reaction Ni(EtCp)2(g) + Al(CH3)3(g) → NiAl(s) + 2 cyclo[C(CHCH3)CHCHCHCH](g) + 3/2 C2H4(g) + 5/2 H2(g)
functional: RPBE//rev-vdW-DF2
remark: this method missed its lab check, putting depositions too far uphill
reaction energy (electronic): 1.32 eV
ΔrG at 200 °C, pi = 1 bar for every gas: -1.53 eV
ΔrG at 300 °C, pi = 1 bar for every gas: -2.01 eV
ΔrG at 400 °C, pi = 1 bar for every gas: -2.50 eV

WO3(001) (monoclinic phase, bare surface), etch step *OH + *OH → *O + H2O(g) (H2O forming from OH and a neighbouring OH; once the site has reacted with 2 HF), 1.08 nm² supercell
functional: transition-state theory on ωB97M-V//r2SCAN+rVV10
remark: not checked against measurements; the initial surface may have a lower form; the products lie above the transition state
log10[k(25 °C)/s⁻¹] for crossing the barrier: -2.9
log10[k(250 °C)/s⁻¹] for crossing the barrier: 4.0
log10[k(600 °C)/s⁻¹] for crossing the barrier: 7.6

amorphous In-Ga-Zn oxide (In:Ga:Zn = 2:3:1), O atom (bonded to 2 In, 1 Ga and 1 Zn; 3.32 Å from the defect) at interstitial H (charge -1; as a hydroxyl; nearest metals In at 2.3 Å, Ga at 2.5 Å, Ga at 2.6 Å, Ga at 2.7 Å and Zn at 3.0 Å)
functional: r2SCAN
remark: such values missed their lab check; a learned potential made the glass; metals trap two of the electrons, and in HSE06 such forms are almost never as stable as charge +1; includes a lasting rearrangement of the glass
C_Q(¹⁷O): 3.65 MHz
asymmetry parameter of the nuclear quadrupole interaction: 0.44

decomposition of surface-bound BH3 to surface-bound BH2 and H on Ru(0001) with 23.6 coadsorbed B atoms per nm², supercell area of 1.02 nm²
functional: RPBE//rev-vdW-DF2
remark: the surface itself rearranges; the layer rearranges into a lower form than its reference; the layer has a lower arrangement that the search missed; the saddle has no imaginary mode on a rigid slab; counts from the reactant's rearranged layer; the top may be too high, as its layer is in a higher form than the reactant's; the search may have missed a lower arrangement of the layer
activation energy (Ea) relative to the adsorbed reactant state: 0.21 eV